YScCuNi in F-43m | r2SCAN | D$_{calc}$: 5.873 g cm⁻³ | avg. NN distance r$_{NN}$: 2.865 Å | lattice parameter along the a axis: 6.617 Å | mean bond length between the Cu site and its 8 nearest neighbours: 2.865 Å
trigonal Mo$_{4}$S$_{2}$Se$_{5}$Te in P3m1, #156 | r2SCAN+rVV10 | D$_{calc}$: 6.556 g cm⁻³ | avg. NN distance r$_{NN}$: 2.517 Å | lattice parameter along the a axis: 3.309 Å | unit-cell edge length c: 25.93 Å | mean bond length between the Mo site and its 6 nearest neighbours: 2.539 Å
monoclinic barium metaniobate (BaNb$_{2}$O$_{6}$) in C2/m, #12 | r2SCAN | D$_{calc}$: 4.929 g cm⁻³ | avg. NN distance r$_{NN}$: 1.959 Å | lattice parameter along the a axis: 9.911 Å | unit cell dimension b: 3.909 Å | unit-cell edge length c: 7.851 Å | angle β between the conventional lattice vectors a and c: 111.8 deg [lab value: BaNb2O6 (phase not stated): density 5.44 g/cm³]
orthorhombic AlGaBSb$_{3}$ in C222$_{1}$, #20 | r2SCAN | D$_{calc}$: 5.236 g cm⁻³ | avg. NN distance r$_{NN}$: 2.432 Å | lattice parameter along the a axis: 5.893 Å | unit cell dimension b: 17.45 Å | unit-cell edge length c: 5.834 Å | mean first-shell distance ⟨R⟩ for the Sb site: 2.326 Å
cubic AlGa$_{3}$N$_{4}$ in P$\bar{4}$3m, #215, +2.4% equibiaxial strain in (001) | r2SCAN | D$_{calc}$: 5.322 g cm⁻³ | avg. NN distance r$_{NN}$: 1.928 Å | shortest center-to-vertex distance in the N coordination polyhedron: 1.905 Å | longest center-to-vertex distance in the N coordination polyhedron: 1.965 Å | out-of-plane strain normal to (001): -2.765 %
Sr2Ca4TeSe2S3 in C2 | r2SCAN | D$_{calc}$: 3.651 g cm⁻³ | avg. NN distance r$_{NN}$: 2.926 Å | lattice parameter along the a axis: 7.370 Å | unit cell dimension b: 12.76 Å | unit-cell edge length c: 7.357 Å | angle β between the conventional lattice vectors a and c: 109.4 deg
monoclinic Ge$_{2}$TiCl$_{8}$ in C2/m, #12 | r2SCAN+rVV10 | D$_{calc}$: 2.797 g cm⁻³ | avg. NN distance r$_{NN}$: 2.356 Å | lattice parameter along the a axis: 11.52 Å | unit cell dimension b: 8.484 Å | unit-cell edge length c: 7.811 Å | angle β between the conventional lattice vectors a and c: 132.2 deg
tetragonal VW$_{2}$HfC$_{4}$ in P4/mmm, #123 | r2SCAN | D$_{calc}$: 12.74 g cm⁻³ | avg. NN distance r$_{NN}$: 2.186 Å | lattice parameter along the a axis: 4.385 Å | unit-cell edge length c: 4.372 Å | mean bond length between the W site and its 6 nearest neighbours: 2.190 Å
tetragonal GaZnMg in I4mm, #107 | r2SCAN | D$_{calc}$: 4.987 g cm⁻³ | avg. NN distance r$_{NN}$: 2.786 Å | lattice parameter along the a axis: 3.393 Å | unit-cell edge length c: 9.220 Å | mean bond length between the Zn site and its 14 nearest neighbours: 3.028 Å
La3YGePTe2 in Pm | r2SCAN | D$_{calc}$: 5.856 g cm⁻³ | avg. NN distance r$_{NN}$: 3.035 Å | lattice parameter along the a axis: 7.577 Å | unit cell dimension b: 4.388 Å | unit-cell edge length c: 7.790 Å | angle β between the conventional lattice vectors a and c: 108.8 deg
CuAuSn in R-3m | r2SCAN | D$_{calc}$: 10.98 g cm⁻³ | avg. NN distance r$_{NN}$: 2.603 Å | lattice parameter along the a axis: 4.416 Å | unit-cell edge length c: 20.36 Å | mean bond length between the Au site and its 10 nearest neighbours: 2.870 Å
cubic Sr$_{3}$BaO$_{4}$ in Pm$\bar{3}$m, #221, +1% equibiaxial strain in (001) | HSE06 | D$_{calc}$: 5.214 g cm⁻³ | avg. NN distance r$_{NN}$: 2.615 Å | shortest center-to-vertex distance in the Sr coordination polyhedron: 2.615 Å | longest center-to-vertex distance in the Sr coordination polyhedron: 2.658 Å | out-of-plane strain normal to (001): -0.630 %
Ca2Al2Se5 in P-3m1 | HSE06+D3 | D$_{calc}$: 3.754 g cm⁻³ | avg. NN distance r$_{NN}$: 2.526 Å | lattice parameter along the a axis: 4.006 Å | unit-cell edge length c: 16.83 Å | mean bond length between the Ca site and its 6 nearest neighbours: 2.880 Å
trigonal SnZrS$_{4}$ in P3m1, #156, m/n superlattice, m = 2, n = 2 | r2SCAN+D3(BJ) | D$_{calc}$: 4.074 g cm⁻³ | avg. NN distance r$_{NN}$: 2.566 Å | lattice parameter along the a axis: 3.665 Å | unit-cell edge length c: 23.69 Å | average distance between Sn and its 6 nearest neighbours: 2.571 Å | average distance between Zr and its 6 nearest neighbours: 2.561 Å
zinc blende ZnO, [001] axis strained uniaxially by +2.4% | HSE06 | D$_{calc}$: 5.644 g cm⁻³ | avg. NN distance r$_{NN}$: 1.982 Å | shortest center-to-vertex distance in the O coordination polyhedron: 1.982 Å | longest center-to-vertex distance in the O coordination polyhedron: 1.982 Å | mean transverse strain ε$_{trans}$: -1.012 % [lab value: unstrained ZnO (hexagonal (6mm), P63mc): density 5.68 g/cm³ (single crystal)]
trigonal In$_{3}$Pt$_{2}$Pd in P$\bar{3}$m1, #164 | r2SCAN | D$_{calc}$: 13.15 g cm⁻³ | avg. NN distance r$_{NN}$: 2.797 Å | average distance between Pd and its 8 nearest neighbours: 2.864 Å | average distance between Pt and its 8 nearest neighbours: 2.839 Å